{"compound": "AlSe", "space_group": "P6₃/mmc", "method": "r2SCAN+D3(BJ)", "mass per unit volume [g cm⁻³]": 4.451, "average distance from each atom to its closest neighbor [angstrom]": 2.711, "cell parameter a [angstrom]": 3.685, "unit-cell parameter c [angstrom]": 6.722, "shortest Al nearest-neighbor distance [angstrom]": 2.711}
{"compound": "TiF₄", "space_group": "Fdd2", "experiment": "TiF4 (Pnma): density = 2.798 g/cm³ (293.7 K)", "method": "DFT-r2SCAN", "mass per unit volume [g cm⁻³]": 3.254, "average distance from each atom to its closest neighbor [angstrom]": 1.820, "cell parameter a [angstrom]": 9.270, "b lattice parameter [angstrom]": 9.339, "unit-cell parameter c [angstrom]": 5.842, "average Ti-site bond length (6 nearest neighbors) [angstrom]": 1.901}
{"compound": "Na₂SnSTe₂", "space_group": "P3m1", "method": "DFT-r2SCAN", "mass per unit volume [g cm⁻³]": 4.503, "average distance from each atom to its closest neighbor [angstrom]": 2.956, "cell parameter a [angstrom]": 4.057, "unit-cell parameter c [angstrom]": 11.69, "average Na-site bond length (6 nearest neighbors) [angstrom]": 3.147}
{"compound": "Sn4Se3S3", "space_group": "P2/m", "method": "r2SCAN+D3(BJ)", "mass per unit volume [g cm⁻³]": 5.465, "average distance from each atom to its closest neighbor [angstrom]": 2.681, "cell parameter a [angstrom]": 6.787, "b lattice parameter [angstrom]": 3.918, "unit-cell parameter c [angstrom]": 9.474, "lattice angle β of the conventional cell [°]": 103.0}
{"compound": "SrInF5", "space_group": "P-1", "method": "DFT-PBEsol", "mass per unit volume [g cm⁻³]": 4.477, "average distance from each atom to its closest neighbor [angstrom]": 2.153, "cell parameter a [angstrom]": 3.440, "b lattice parameter [angstrom]": 4.528, "unit-cell parameter c [angstrom]": 7.608, "average In-site bond length (4 nearest neighbors) [angstrom]": 2.091}
{"compound": "Ca₃Al", "space_group": "P-6m2", "experiment": "Ca3Al (amorphous): density = 1.8 g/cm³", "method": "DFT-r2SCAN", "mass per unit volume [g cm⁻³]": 1.694, "average distance from each atom to its closest neighbor [angstrom]": 3.373, "cell parameter a [angstrom]": 3.824, "unit-cell parameter c [angstrom]": 11.40, "average Al-site bond length (12 nearest neighbors) [angstrom]": 3.523}
{"compound": "Zn₂Si", "space_group": "Immm", "method": "DFT-r2SCAN", "mass per unit volume [g cm⁻³]": 5.877}
{"compound": "Sr₂AgAs", "space_group": "R-3m", "method": "DFT-HSE06", "mass per unit volume [g cm⁻³]": 4.219, "average distance from each atom to its closest neighbor [angstrom]": 3.188, "cell parameter a [angstrom]": 4.617, "unit-cell parameter c [angstrom]": 22.90, "average As-site bond length (6 nearest neighbors) [angstrom]": 3.086}
{"compound": "AgNi₂Ga", "space_group": "P4/mmm", "method": "DFT-r2SCAN", "mass per unit volume [g cm⁻³]": 9.564, "average distance from each atom to its closest neighbor [angstrom]": 2.588, "cell parameter a [angstrom]": 3.844, "unit-cell parameter c [angstrom]": 3.466, "average Ag-site bond length (12 nearest neighbors) [angstrom]": 2.631}
{"compound": "HfTa₃Cr₈", "space_group": "P-4m2", "method": "DFT-r2SCAN", "mass per unit volume [g cm⁻³]": 11.34, "average distance from each atom to its closest neighbor [angstrom]": 2.579, "cell parameter a [angstrom]": 4.901, "unit-cell parameter c [angstrom]": 6.930, "average Hf-site bond length (16 nearest neighbors) [angstrom]": 2.913}
{"compound": "MgRhZnGa", "space_group": "F-43m", "method": "DFT-r2SCAN", "mass per unit volume [g cm⁻³]": 7.452, "average distance from each atom to its closest neighbor [angstrom]": 2.668, "cell parameter a [angstrom]": 6.161, "average Zn-site bond length (8 nearest neighbors) [angstrom]": 2.668}
{"compound": "Na₄Be₄AsP₃", "space_group": "Imm2", "method": "DFT-r2SCAN", "mass per unit volume [g cm⁻³]": 2.345, "average distance from each atom to its closest neighbor [angstrom]": 2.437, "cell parameter a [angstrom]": 3.712, "b lattice parameter [angstrom]": 17.55, "unit-cell parameter c [angstrom]": 6.430, "average bond length from P to its 3 closest atoms [angstrom]": 2.133}
{"compound": "LiIrNiGa", "space_group": "Imm2", "method": "DFT-r2SCAN", "mass per unit volume [g cm⁻³]": 11.25, "average distance from each atom to its closest neighbor [angstrom]": 2.503, "average bond length from Li to its 8 closest atoms [angstrom]": 2.504}
{"compound": "Na₂ZnGeSeS₃", "space_group": "Cm", "method": "DFT-r2SCAN", "mass per unit volume [g cm⁻³]": 3.369, "average distance from each atom to its closest neighbor [angstrom]": 2.401, "cell parameter a [angstrom]": 7.417, "b lattice parameter [angstrom]": 7.508, "unit-cell parameter c [angstrom]": 6.660, "lattice angle β of the conventional cell [°]": 107.3}
{"compound": "Pd₂In₃", "space_group": "P-3m1", "system": "-0.8% (0001) biaxial strain", "method": "DFT-r2SCAN", "mass per unit volume [g cm⁻³]": 9.355, "average distance from each atom to its closest neighbor [angstrom]": 2.750, "maximum distance from In to its first-shell neighbors [angstrom]": 3.282}
{"compound": "Ti₆Al₂InN₃", "space_group": "C2/m", "method": "DFT-r2SCAN", "mass per unit volume [g cm⁻³]": 5.086, "average distance from each atom to its closest neighbor [angstrom]": 2.278, "cell parameter a [angstrom]": 5.195, "b lattice parameter [angstrom]": 8.999, "unit-cell parameter c [angstrom]": 7.168, "lattice angle β of the conventional cell [°]": 104.0}
{"compound": "Ba₂O₈I₃Br", "space_group": "C2", "method": "DFT-r2SCAN", "mass per unit volume [g cm⁻³]": 4.880, "average distance from each atom to its closest neighbor [angstrom]": 1.967, "cell parameter a [angstrom]": 6.519, "b lattice parameter [angstrom]": 14.44, "unit-cell parameter c [angstrom]": 6.244, "lattice angle β of the conventional cell [°]": 90.81}
{"compound": "Pd2Sn2Se5S", "space_group": "Cm", "method": "r2SCAN+rVV10", "mass per unit volume [g cm⁻³]": 5.605, "average distance from each atom to its closest neighbor [angstrom]": 2.467, "cell parameter a [angstrom]": 15.30, "b lattice parameter [angstrom]": 3.723, "unit-cell parameter c [angstrom]": 9.559, "lattice angle β of the conventional cell [°]": 107.3}
{"compound": "Y4CuZn", "space_group": "P4/mmm", "method": "DFT-r2SCAN", "mass per unit volume [g cm⁻³]": 5.169, "average distance from each atom to its closest neighbor [angstrom]": 3.022, "cell parameter a [angstrom]": 3.527, "unit-cell parameter c [angstrom]": 12.52, "average Cu-site bond length (8 nearest neighbors) [angstrom]": 3.004}
{"compound": "Sc2HfZrN2O4", "space_group": "C2", "method": "DFT-r2SCAN", "mass per unit volume [g cm⁻³]": 6.062, "average distance from each atom to its closest neighbor [angstrom]": 2.065, "cell parameter a [angstrom]": 9.698, "b lattice parameter [angstrom]": 5.702, "unit-cell parameter c [angstrom]": 5.371, "lattice angle β of the conventional cell [°]": 123.6}
{"compound": "Na₃BiSe₄", "space_group": "Cmmm", "method": "DFT-PBEsol", "mass per unit volume [g cm⁻³]": 4.925, "average distance from each atom to its closest neighbor [angstrom]": 2.914, "cell parameter a [angstrom]": 9.518, "b lattice parameter [angstrom]": 11.84, "unit-cell parameter c [angstrom]": 3.554, "first-shell ⟨d⟩ at the Na site [angstrom]": 3.008}
{"compound": "rhombohedral KNbO3", "space_group": "R3m", "experiment": "KNbO3 (perovskite type): density = 4.62 g/cm³ (X-ray cell volume)", "method": "DFT-r2SCAN", "mass per unit volume [g cm⁻³]": 4.594, "average distance from each atom to its closest neighbor [angstrom]": 2.065, "cell parameter a [angstrom]": 5.680, "unit-cell parameter c [angstrom]": 6.985, "average bond length from K to its 6 closest atoms [angstrom]": 2.801}
{"compound": "W4AuSnC2", "space_group": "P-6m2", "method": "DFT-r2SCAN", "mass per unit volume [g cm⁻³]": 15.52, "average distance from each atom to its closest neighbor [angstrom]": 2.315, "cell parameter a [angstrom]": 3.144, "unit-cell parameter c [angstrom]": 13.43, "average W-site bond length (3 nearest neighbors) [angstrom]": 2.120}
{"compound": "W₅TiN₆", "space_group": "P3m1", "method": "DFT-PBEsol", "mass per unit volume [g cm⁻³]": 12.56, "average distance from each atom to its closest neighbor [angstrom]": 1.960, "cell parameter a [angstrom]": 2.940, "unit-cell parameter c [angstrom]": 18.57, "average Ti-site bond length (4 nearest neighbors) [angstrom]": 1.912}